formula	symmetry	case	method	remark	formation energy ΔE$_f$ with the Fermi level at the center of the bandgap [eV]
Mg2Si	Fm-3m	Sc on Mg's site, in the growth that favours it most	r²SCAN with HSE06 band edges	further charges may be stable	0.41
Cd$_4$SeS$_3$	R3m	Se$_{i}$ defect, optimal growth conditions for forming the defect	r²SCAN+rVV10 with HSE06 band edges	further charges may be stable	1.71
cubic barium zirconate	Pm$\bar{3}$m	K$_{Ba}$ defect, optimal growth conditions for forming the defect	r²SCAN with HSE06 band edges	further charges may be stable	-0.70
orthorhombic barium fluoride	Pnma	Vac$_{Ba}$ defect, optimal growth conditions for forming the defect	r²SCAN with HSE06 band edges	-	-2.63
Zn$_3$Se$_2$S	Cc	H$_{i}$ defect, optimal growth conditions for forming the defect	r²SCAN with HSE06 band edges	-	2.02
Mg2Si2As3P	C2	Al on Si's site, in the growth that favours it most	r²SCAN with HSE06 band edges	-	0.48
In$_4$AsP$_3$	P$\bar{4}$3m	H$_{i}$ defect, optimal growth conditions for forming the defect	r²SCAN+rVV10 with HSE06 band edges	further charges may be stable	1.47
BaSi$_2$P$_2$	P4$_2$mc	C$_{P}$ defect, optimal growth conditions for forming the defect	r²SCAN with HSE06 band edges	-	2.50